Compound & Symmetry & Case & Functional & Remark & Result \\
\hline
fluorinated (-111) surface of monoclinic HfO2 with 18.3 F atoms per nm² & - & C atom (bonded to 3 H and N; one of 2 alike) of intact adsorbed HNMe2, coverage 0.76 per nm² & HSE06 ΔSCF on r2SCAN+rVV10 geometries & its lab check passed, but had no case like this; the surface is metastable, as it has a lower form; a bond of the surface opens & binding energy Eb of the carbon 1s level with respect to the vacuum level of the surface without adsorbates (calibrated to one measured line) 291.68 eV \\
hydroxylated (101) face of α-cristobalite SiO2 with 4.9 OH nm⁻² present as single silanols & - & band of the Si-O stretch of OH bonded to Si (mixed with the bend of OH bonded to Si; motion of the slab's own bonds; 8 modes per cell) at the reacting site before the step O-H* + HfI4 → O-HfI3* + HI, 1.6 nm² cell & rev-vdW-DF2 & - & average bond length for the stretching mode 1.644 Å \\
α-aluminum oxide & R-3c & (Y_Al + Zr_Al) complex, in its lowest form at each charge & DD-r2SCAN & not checked against measurements & minimum principal component of the elastic dipole tensor, charge state +1, Fermi level at the valence band maximum (positive for expansion) 33.7 eV; median eigenvalue of Pij for q = +1 and EF = Ev (positive = lattice expansion) 43.9 eV; P_max(q = +1, EF = E_VBM), largest eigenvalue of the elastic dipole tensor (positive = expansion) 43.9 eV \\